{"compound": "TaNbP2", "space_group": "Imm2", "system": "(010) surface, 5.0 Å film", "method": "DFT-r2SCAN", "work function Φ [eV]": 4.67}
{"compound": "AlB2(11-20)", "space_group": "No. 191", "system": "10.5 Å thin film", "method": "DFT-PBE", "work function Φ [eV]": 4.64}
{"compound": "Ru2Sb2TeS(0 0 1)", "space_group": "No. 4", "system": "6.0 Å thin film", "method": "DFT-PBEsol", "work function Φ [eV]": 4.09}
{"compound": "WGe2(0 0 1)", "space_group": "No. 139", "system": "8.2 Å thin film", "method": "DFT-PBE", "work function Φ [eV]": 4.54}
{"compound": "CaBGeP(1 0 0)", "space_group": "No. 129", "system": "6.0 Å thin film", "method": "DFT (LDA)", "work function Φ [eV]": 4.30}
{"compound": "TiTaSi4(0 1 0)", "space_group": "No. 38", "system": "7.1 Å thin film", "method": "DFT (LDA)", "work function Φ [eV]": 4.68}
{"compound": "In(10-10)", "space_group": "No. 194", "system": "8.7 Å thin film", "expt.": "In (tetragonal, In type, I4/mmm): work function 4.08 eV", "method": "revPBE+D3(BJ)", "work function Φ [eV]": 3.84}
{"compound": "CaSn(0 1 0)", "space_group": "No. 63", "system": "11.3 Å thin film", "method": "DFT-PBEsol", "work function Φ [eV]": 2.54}
{"compound": "PdAu3(1 0 0)", "space_group": "No. 12", "system": "14.1 Å thin film", "method": "DFT-PBE", "work function Φ [eV]": 5.20}
{"compound": "Lu(11-20)", "space_group": "No. 194", "system": "5.2 Å thin film", "expt.": "Lu (hcp, P63/mmc): work function 3.3 eV", "method": "DFT-PBEsol", "work function Φ [eV]": 3.02}
{"compound": "YB6(1 1 1)", "space_group": "No. 221", "system": "9.5 Å thin film", "expt.": "YB6 (Pm-3m): work function 2.22 eV (Richardson work function, thermionic emission)", "method": "DFT-PBE", "work function Φ [eV]": 4.35}
{"compound": "Cu(0 0 1)", "space_group": "No. 225", "system": "7.1 Å thin film", "expt.": "work function 4.59 eV (fcc, single crystal, (001) face)", "method": "DFT-PBE", "work function Φ [eV]": 4.52}
{"compound": "Mg3Au", "system": "(0001)-oriented slab, ~8 Å thick, outermost Mg replaced by In", "method": "DFT-PBEsol", "work function Φ [eV]": 3.89}
{"compound": "PdNiGe(0 0 1)", "space_group": "No. 129", "system": "12.4 Å thin film", "method": "DFT-PBEsol", "work function Φ [eV]": 4.45}
{"compound": "Pd4ZnAl(1 0 0)", "space_group": "No. 31", "system": "8.1 Å thin film", "method": "DFT-PBEsol", "work function Φ [eV]": 4.74}
{"compound": "TaNbAsP", "space_group": "Pc", "system": "(010) surface, 9.6 Å film", "method": "DFT-PBEsol", "work function Φ [eV]": 4.23}
{"compound": "NiIrSi2(1 0 0)", "space_group": "No. 31", "system": "5.2 Å thin film", "method": "vdW-DF-cx", "work function Φ [eV]": 4.97}
{"compound": "HfZrTiSe6", "space_group": "No. 146", "system": "2D form, 2L", "method": "RPBE", "remark": "doubtful", "work function Φ [eV]": 5.20}
{"compound": "PdNiGeSi(1 0 0)", "space_group": "No. 31", "system": "6.7 Å thin film", "method": "DFT-r2SCAN", "work function Φ [eV]": 4.58}
{"compound": "face-centered cubic Au(1 1 1)", "system": "9.3 Å thin film", "expt.": "work function 5.31 eV (fcc, (111) face)", "method": "DFT-PBE", "work function Φ [eV]": 5.29}
{"compound": "Ru2Al3(0 0 1)", "space_group": "No. 139", "system": "7.1 Å thin film", "method": "DFT-r2SCAN", "remark": "doubtful: the k-mesh, or the interpolation on it, may be too coarse", "work function Φ [eV]": 3.37}
{"compound": "TaMoN(1 0 0)", "space_group": "No. 129", "system": "6.1 Å thin film", "method": "DFT-PBEsol", "work function Φ [eV]": 3.92}
{"compound": "Li2GaPTe(1 1 0)", "space_group": "No. 123", "system": "7.6 Å thin film", "method": "r²SCAN+D3(BJ)", "work function Φ [eV]": 4.61}
{"compound": "TiAl4", "system": "(100)-oriented slab, ~11 Å thick ({210} of the parent cubic lattice), outermost Al replaced by Ga", "method": "AM05", "work function Φ [eV]": 4.24}
{"compound": "Co2ZrSi2(1 0 0)", "space_group": "No. 139", "system": "3.7 Å thin film", "method": "DFT-PBE", "work function Φ [eV]": 4.59}
{"compound": "LiCoAs", "space_group": "P4/nmm", "system": "(001) surface, 18.2 Å film", "method": "DFT (LDA)", "work function Φ [eV]": 3.14}
{"compound": "FeB-type TiSi(1 0 0)", "space_group": "No. 62", "system": "9.6 Å thin film", "method": "DFT-PBE", "work function Φ [eV]": 2.93}
{"compound": "Bi2Te3", "system": "substitutional Br on the Te site (3-fold site) in a sheet, dopant: Br, 16.7%", "method": "WC", "remark": "doubtful", "work function Φ [eV]": 4.25}
{"compound": "VNiSi(1 1 0)", "space_group": "No. 216", "system": "7.8 Å thin film", "method": "DFT-PBE", "work function Φ [eV]": 4.77}
{"compound": "AgIn", "system": "(100)-oriented slab, ≈7-Å-thick layer, indices in the ordered crystal's lattice basis", "method": "DFT (LDA)", "work function Φ [eV]": 4.34}
{"compound": "NiFe", "system": "(110)-oriented slab, ~9 Å thick ({100} of the parent cubic lattice), outermost Fe replaced by Cu", "method": "DFT-PBE", "work function Φ [eV]": 4.68}
{"compound": "WMo(1 0 0)", "space_group": "No. 12", "system": "4.4 Å thin film", "method": "vdW-DF-cx", "work function Φ [eV]": 4.26}